Calculated properties

Q: What does DFT (r2SCAN) give for Pd12In3Ge in P4/mmm?
A: The occupation n_4s per Ge atom is 1.5, the occupied Ge 4s band centre relative to E_F is -8.42 eV, the occupation n_4p per Ge atom is 2.4 and the occupied Ge 4p band centre relative to E_F is -4.36 eV.

Task: estimate the DFT (r2SCAN) result for CaPdGa in P-62m.
Answer: average volume per atom 20 Å³ per atom

Task: estimate the DFT (r2SCAN) result for SrHgAs2O7 in P-1.
Answer: average volume per atom 14 Å³ per atom

Q: What does DFT (r2SCAN) give for Ba2Au3Ge5 in Ibam?
A: The Fermi-level DOS projected onto Ba 5d orbitals (per eV per Ba atom) is 0.26, the Fermi-level DOS projected onto Au 5d orbitals (per eV per Au atom) is 0.098, the Fermi-level DOS projected onto Ge 4s orbitals (per eV per Ge atom) is 0.047 and the Fermi-level DOS projected onto Ge 4p orbitals (per eV per Ge atom) is 0.34.

Task: estimate the r2SCAN+rVV10 result for BaYbAsCl in R3m.
Answer: site-resolved magnetic moment (Yb) 0.07 Bohr magnetons

Q: What does DFT (r2SCAN) give for In2SnMoO8 in Cmmm?
A: The occupation n_5p per Sn atom is 0.8, the Sn 5p-band center vs. VBM (occupied states) is -3.93 eV, the occupation n_4d per Mo atom is 3.2, the Mo 4d-band center vs. VBM (occupied states) is -4.41 eV, the occupation n_2p per O atom is 4.9 and the O 2p-band center vs. VBM (occupied states) is -2.38 eV.

Q: What does DFT (r2SCAN) give for Li2PmCoH8 in P-3m1?
A: The energy offset between the first and second valence bands is 1.05 eV.

Q: What does DFT (r2SCAN) give for CaAg2O4 in I41/a?
A: The hydrostatic pressure coefficient of the energy gap is 11.5 meV/GPa, the calculated band-gap deformation potential dE_g/d ln V is -1.24 eV, the calculated direct band gap deformation potential ∂E_g,dir/∂ln V is -1.68 eV and the incompressibility K is 108 GPa.

Task: estimate the DFT (r2SCAN) result for ordered MgIn0.5Ga1.5 in C2/c.
Answer: V_zz at the Mg nucleus 0.26 ×10²¹ V/m², magnesium electric field gradient (EFG) asymmetry parameter 0.66, abs(C_Q) for Mg 1.23 MHz, Mg NQR frequency ν_NQR (highest line) 0.344 MHz, V_zz at the In nucleus -2.16 ×10²¹ V/m² and indium electric field gradient (EFG) asymmetry parameter 0.37

Q: What does r2SCAN+rVV10 give for RbK3Na2Cl6 in C2/m?
A: The convex hull distance ΔE_hull is 36 meV atom⁻¹, the E_coh per atom is 3.35 eV/atom and the density is 2.26 g/cc.

Q: What does DFT (r2SCAN) give for Ba3Ti2O7 in Fmm2?
A: The K/μ is 1.93, the longitudinal elastic wave velocity (v_l) is 5.36 km/s, the sound velocity v_T (shear mode) is 2.97 km/s, the average sound velocity is 3.31 km/s, the Debye temperature (Θ_D) is 405 K and the minimum lattice thermal conductivity is 1.1 W/(m·K).

Task: estimate the DFT (r2SCAN) result for NaBa2Cu3S5 in C2/m.
Answer: m_e*[010] 0.20 mₑ and electron mass 6° off the [101] direction 13 mₑ

Q: What does DFT (r2SCAN) give for La5Pd2Au2 in Cmce?
A: The Pd–Pd nearest-neighbor distance is 2.85 Å, the shortest La–Pd bond length is 3.05 Å and the shortest La–Au bond length is 3.12 Å.

Q: What does r2SCAN+rVV10 give for K3YU2Se6 in C2/m?
A: The ⟨q_Bader⟩(K) is 0.80 e, the ⟨q_Bader⟩(Y) is 1.95 e, the ⟨q_Bader⟩(U) is 1.84 e and the ⟨q_Bader⟩(Se) is -1.34 e.

Task: estimate the r2SCAN+rVV10 result for C16H22N10O10 in P-1.
Answer: electron effective mass m_n* (density of states) 14 mₑ, N_c at 300 K 1.4e+21 per cm³, CB1–CB2 separation 0.10 eV, m_h* 44 mₑ, DOS effective mass m*_DOS (holes) 19 mₑ and 300 K effective density of valence-band states N_V 2.1e+21 per cm³

Task: estimate the DFT (r2SCAN) result for NiPdZnGa in P4mm.
Answer: shortest Ni–Ga bond length 2.46 Å, shortest Ni–Zn bond length 2.52 Å and shortest Pd–Ga bond length 2.63 Å

Task: estimate the DFT (r2SCAN) result for ZrFeP in Pnma.
Answer: net magnetic moment μ 0.0 μB/atom

Q: What does DFT (r2SCAN) give for LiPb2PdO6 in P2_1/c?
A: The Im ε_inter at ħω = 3 eV is 6.2 and the Im ε_inter at ħω = 5 eV is 6.0.

Q: What does DFT (r2SCAN) give for CrMn2NiN in P-4m2?
A: The average volume per atom is 12 Å³ per atom.

Task: estimate the DFT (r2SCAN) result for LaPd4Si2 in P4_2/mnm.
Answer: Im ε_inter at ħω = 3 eV 11 and Im ε_inter at ħω = 5 eV 6.5

Q: What does DFT (r2SCAN) give for LaRh2PdGa4 in R-3m?
A: The product of resistivity and electron mean free path along the least favourable axis is 28.8 ×10⁻¹⁶ Ω m².

Q: What does DFT (r2SCAN) give for IrP3O9 in Cc?
A: The shortest P–O bond length is 1.48 Å and the shortest Ir–O bond length is 2.01 Å.

Task: estimate the r2SCAN shifted to the HSE06 gap result for K2HoWO4(PO4) in Ibca (remark: 4f levels left out).
Answer: direct absorption edge (α = 1 μm⁻¹) 6.48 eV, calculated absorption onset energy minus bandgap 0.28 eV, direct absorption edge (α = 10 μm⁻¹) 6.88 eV, linear absorption coefficient (direct transitions, 589 nm) 0.00 per μm and ideal solar cell efficiency η (thickness L = 0.5 μm, direct absorption) 0.0 %

Task: estimate the DFT (r2SCAN) result for DyAuIn in P-62m.
Answer: shear modulus μ 41.1 GPa, elastic modulus 108 GPa, transverse contraction ratio 0.31, density 11.6 g/cc, incompressibility K 93.9 GPa and universal anisotropic index 2.2

Task: estimate the DFT (r2SCAN) result for Ag2Pd2RhO6 in C2/m.
Answer: occupation n_4d per Ag atom 9.7, occupied Ag 4d band centre relative to E_F -3.92 eV, occupation n_4d per Pd atom 8.1, occupied Pd 4d band centre relative to E_F -4.40 eV, occupation n_4d per Rh atom 7.2 and occupied Rh 4d band centre relative to E_F -3.03 eV

Task: estimate the DFT (r2SCAN) result for Sc9InAl2 in P4/mmm (remark: metallic, and in good metals electrons carry most of the heat).
Answer: K/μ 1.47, longitudinal elastic wave velocity (v_l) 5.95 km/s, sound velocity v_T (shear mode) 3.55 km/s, average sound velocity 3.93 km/s, Debye temperature (Θ_D) 416 K and minimum lattice thermal conductivity 0.92 W/(m·K)

Q: What does r2SCAN+SOC give for MnPd4Au in C2/m?
A: The magnetic anisotropy energy density is 0.023 MJ/m³ and the magnetic anisotropy energy (MAE) is 0.013 meV per magnetic atom.

Q: What does r2SCAN+rVV10 give for RbBaAs3 in C2/m?
A: The occupation n_4p per Rb atom is 6.0, the Rb 4p-band center vs. VBM (occupied states) is -12.33 eV, the occupation n_5p per Ba atom is 6.0, the Ba 5p-band center vs. VBM (occupied states) is -13.69 eV, the occupation n_4s per As atom is 1.7 and the As 4s-band center vs. VBM (occupied states) is -10.69 eV.

Task: estimate the r2SCAN+U result for spinel MgFe2O4.
Answer: Curie–Weiss temperature 22 K

Task: estimate the DFT (r2SCAN) result for TaW4Cr in P4/mmm.
Answer: average volume per atom 16 Å³ per atom

Task: estimate the hybrid DFT (HSE06) result for Cs2CaCoCl6 in Fm-3m.
Answer: calculated band gap 4.5 eV

Task: estimate the DFT (r2SCAN) result for Ta2MoMn in Pmma.
Answer: DOS at E_F with SOC 0.62 per eV per atom